Simulation summary

Si4Ge3C (P-43m, #215), (001) biaxial strain, ε_∥ = +3%, ε_⊥ = 0 by r²SCAN => density of states at the Fermi level 0.039 states/eV per atom, E(ε) − E(0) 23.09 meV/atom, mean biaxial stress (tension positive) 6.391 GPa
Cs2HgInF6 (Fm-3m, #225), P = 3 GPa by LAK => density of states at the Fermi level 0.261 states/eV per atom
NiRhZnSi (F-43m, #216), P = 6 GPa by SCAN => density of states at the Fermi level 0.468 states/eV per atom, average Fermi velocity 6.949 10⁵ m/s
Pb3Sn (C2/m) by WC => density of states at the Fermi level 0.515 states/eV per atom
Pt2PdNiSi4 (Pm, #6) by r²SCAN => density of states at the Fermi level 0.245 states/eV per atom
ZrNbN2 (I41/amd, #141), biaxially strained by +3% in the (001) plane by r²SCAN => density of states at the Fermi level 0.442 states/eV per atom
Ti2AgCu (P4mm, #99), biaxially strained by -0.75% in the (001) plane by r²SCAN => density of states at the Fermi level 0.580 states/eV per atom, average Fermi velocity 3.941 10⁵ m/s, E(ε) − E(0) 0.763 meV/atom, mean biaxial stress (tension positive) -1.063 GPa
PbRu2SnO6 (P4/mmm) by LDA (remark: doubtful) => density of states at the Fermi level 1.112 states/eV per atom, highest spin magnetic moment among all atomic sites 0.001 μB
Pr2CdTiO6 (Fm-3m, #225) by PBEsol (remark: doubtful) => density of states at the Fermi level 2.693 states/eV per atom, spin polarization near the Fermi level 99.19 %
monoclinic NbTe2 by PBE+D3(BJ) => density of states at the Fermi level 0.425 states/eV per atom, E − E_1T -45.33 meV/atom
Al3NSb2 (P3m1, #156), biaxially strained by -3.6% in the (0001) plane by PBE (remark: doubtful) => density of states at the Fermi level 0.422 states/eV per atom, E(ε) − E(0) 15.43 meV/atom
GeBiGaSe4 (I-4m2, #119) by r²SCAN => density of states at the Fermi level 0.217 states/eV per atom
NbMoSe2S2 (P-6m2, #187) by rev-vdW-DF2 => density of states at the Fermi level 0.513 states/eV per atom
GaAs (P63/mmc, #194) by PBE => density of states at the Fermi level 0.458 states/eV per atom
VN (P63/mmc, #194), P = 9 GPa by r²SCAN => density of states at the Fermi level 0.448 states/eV per atom
PbVCO (P3m1, #156), sheared by +1.5% between the [1-100] and [0001] axes by PBEsol => density of states at the Fermi level 0.200 states/eV per atom, average Fermi velocity 5.227 10⁵ m/s, E(ε) − E(0) 0.072 meV/atom, shearing stress (τ) 0.099 GPa
AuSbS2 (C2/m), at 2 GPa by PBE => density of states at the Fermi level 0.229 states/eV per atom
InGaNAs (P3m1), +3.6% uniaxial strain along [1-100], other dimensions held by revTPSS => density of states at the Fermi level 0.349 states/eV per atom
PtNiCu2 (C2/m, #12), P = 4.5 GPa by PBE => density of states at the Fermi level 0.572 states/eV per atom, average Fermi velocity 4.697 10⁵ m/s
Sn2PI (Pmc21, #26), biaxially strained by -2.25% in the (100) plane by LDA => density of states at the Fermi level 0.231 states/eV per atom
HfTa3N4 (P4/mmm), on the lattice of HfZr3N4 by LAK => density of states at the Fermi level 0.432 states/eV per atom
TiNbGeSi3 (C2, #5) by PBEsol => density of states at the Fermi level 0.256 states/eV per atom
Mo4HgPb (C2/m, #12), P = 6 GPa by PBEsol => density of states at the Fermi level 0.682 states/eV per atom
Ba2NbZrO6 (P4/mmm, #123) by PBEsol => density of states at the Fermi level 0.216 states/eV per atom